First-principles data

Compound	Space group	System	Method	Remark	Substitution energy [eV]
NaBH3	P-1	K dopant on a Na site (K_Na), substitution level 1/12	PBEsol+D3(BJ)	doubtful: it includes the strain energy of another functional's geometry	-0.16
Sn2SSe2Te	C2/m	Sb dopant on a Te site (Sb_Te), substitution level 1/4	r²SCAN	-	1.20
La2Ir5Ni5	Pmmm	Cu dopant on an Ir site (Cu_Ir) (next to 4 Ir and 4 Ni), substitution level 1/10	HSE06	-	0.67
Mo3Zn2N	P4132	P substituting for N, 1 in 4	LDA	doubtful: it includes the strain energy of another functional's geometry	2.32